Calculated properties

crystal, system, functional, remark, result
clean (100) facet of the cubic polymorph of TaN (distorted structure), "surface Ta atom (bonded to 5 N, and to O of the adsorbate; 0.4 Å below the adsorbate-free surface's top heavy atom) beside intact adsorbed acetone, adsorbed at an areal density of 0.65/nm²", RPBE ΔSCF on r2SCAN+rVV10 geometries, "its lab check passed, but had no case like this; the thin slab distorts; the surface is metastable, as it has a lower form; the slab is probably too thin, so it may be 0.4 eV off; its calibration, in a metal, may not carry over", "core-level Ta 4f7/2 binding energy (from the Fermi level, calibrated to one measured line) 24.03 eV"
bare Ta(110), "surface Ta atom (bonded to H and 10 Ta; 0.1 Å above the adsorbate-free surface's top heavy atom) beside reacted AlMe2Cl (split into C2H5Al (on Ta), H (on Ta) and Cl (on Ta)), coverage 0.81 per nm²", RPBE ΔSCF on r2SCAN+rVV10 geometries, "its lab check passed, but had no case like this; other products may be lower", "core-level Ta 4f7/2 binding energy (from the Fermi level, calibrated to one measured line) 22.16 eV; core-level Ta 4f7/2 binding-energy shift (relative to the substrate's own line) 0.59 eV"